DFT results

Formula & Space group & Functional & Remark & Result \\
\hline
ZrBaGe3O9 & P-6c2 & r²SCAN & signs depend on the cell's orientation & lattice contribution to the linear electro-optic coefficient r22 -0.97 pm/V \\
Ti3O3N2 & Cm & r²SCAN & signs depend on the cell's orientation & lattice contribution to the linear electro-optic coefficient r62 3.78 pm/V; lattice contribution to the linear electro-optic coefficient r11 3.30 pm/V; lattice contribution to the linear electro-optic coefficient r33 3.90 pm/V; lattice contribution to the linear electro-optic coefficient r53 -2.56 pm/V; lattice contribution to the linear electro-optic coefficient r23 2.82 pm/V; lattice contribution to the linear electro-optic coefficient r21 1.72 pm/V \\
GaBaAsO & P63mc & r²SCAN & signs depend on the cell's orientation & lattice contribution to the linear electro-optic coefficient r33 1.26 pm/V; lattice contribution to the linear electro-optic coefficient r51 0.73 pm/V; lattice contribution to the linear electro-optic coefficient r13 -0.18 pm/V \\
CdSb2 & Pna21 & r²SCAN and r²SCAN+rVV10 & signs depend on the cell's orientation & lattice contribution to the linear electro-optic coefficient r42 0.66 pm/V; lattice contribution to the linear electro-optic coefficient r13 -0.16 pm/V; lattice contribution to the linear electro-optic coefficient r51 -0.28 pm/V; lattice contribution to the linear electro-optic coefficient r33 -0.12 pm/V; lattice contribution to the linear electro-optic coefficient r23 -0.43 pm/V \\
ScMg2BiO6 & R3 & r²SCAN & signs depend on the cell's orientation & lattice contribution to the linear electro-optic coefficient r33 -1.86 pm/V; lattice contribution to the linear electro-optic coefficient r13 3.01 pm/V; lattice contribution to the linear electro-optic coefficient r22 0.97 pm/V; lattice contribution to the linear electro-optic coefficient r51 0.25 pm/V; lattice contribution to the linear electro-optic coefficient r41 0.41 pm/V; lattice contribution to the linear electro-optic coefficient r11 0.42 pm/V \\
InCdPS & R3m & r²SCAN and r²SCAN+rVV10 & signs depend on the cell's orientation & lattice contribution to the linear electro-optic coefficient r33 0.21 pm/V; lattice contribution to the linear electro-optic coefficient r22 -0.16 pm/V; lattice contribution to the linear electro-optic coefficient r51 0.18 pm/V; lattice contribution to the linear electro-optic coefficient r13 0.11 pm/V \\
Ga4SrO7 & Pmn21 & r²SCAN & signs depend on the cell's orientation & lattice contribution to the linear electro-optic coefficient r13 1.72 pm/V; lattice contribution to the linear electro-optic coefficient r33 1.77 pm/V; lattice contribution to the linear electro-optic coefficient r51 1.11 pm/V; lattice contribution to the linear electro-optic coefficient r23 1.01 pm/V; lattice contribution to the linear electro-optic coefficient r42 0.31 pm/V \\
thallous arsenate & P63 & r²SCAN & signs depend on the cell's orientation & lattice contribution to the linear electro-optic coefficient r33 6.43 pm/V; lattice contribution to the linear electro-optic coefficient r51 -1.08 pm/V; lattice contribution to the linear electro-optic coefficient r41 -0.30 pm/V; lattice contribution to the linear electro-optic coefficient r13 0.24 pm/V \\
CuAlCl4 & Pna21 & r²SCAN and r²SCAN+rVV10 & signs depend on the cell's orientation & lattice contribution to the linear electro-optic coefficient r33 -1.47 pm/V; lattice contribution to the linear electro-optic coefficient r23 0.97 pm/V; lattice contribution to the linear electro-optic coefficient r51 0.80 pm/V; lattice contribution to the linear electro-optic coefficient r13 0.67 pm/V; lattice contribution to the linear electro-optic coefficient r42 0.70 pm/V \\
Zr3SnO8 & P-43m & r²SCAN & signs depend on the cell's orientation & lattice contribution to the linear electro-optic coefficient r41 2.34 pm/V \\
Zn2Sn3O8 & P63mc & r²SCAN & signs depend on the cell's orientation & lattice contribution to the linear electro-optic coefficient r33 0.96 pm/V; lattice contribution to the linear electro-optic coefficient r51 -0.31 pm/V; lattice contribution to the linear electro-optic coefficient r13 -0.27 pm/V \\
ZnGaPS & R3m & r²SCAN & signs depend on the cell's orientation & lattice contribution to the linear electro-optic coefficient r33 0.45 pm/V; lattice contribution to the linear electro-optic coefficient r22 -0.12 pm/V; lattice contribution to the linear electro-optic coefficient r51 0.09 pm/V; lattice contribution to the linear electro-optic coefficient r13 0.03 pm/V \\